compound	symmetry	functional	remark	volume [Å³ per atom]
trigonal Mg3Zn3S4Se2	P3m1	r2SCAN meta-GGA	-	22.2
PbInAlF6	P312	rMS-RPBEl	doubtful: it relaxed to a cell whose proportions differ from the given one's by over 8%	19.9